{"formula": "(110)-oriented silicon with hydrogen surface termination outside the reaction site", "case": "band of the Si-H stretch of SiH bonded to Ge and two Si (one mode per cell) at the reacting site before the step Cl* + H* → HCl(g) (at two bonded surface atoms (Ge-Cl and Ge-H)), supercell cross-section 1.3 nm²", "xc": "rev-vdW-DF2", "remark": "not checked against measurements", "infrared intensity (per cell, field normal to the surface) [km/mol]": 5.6}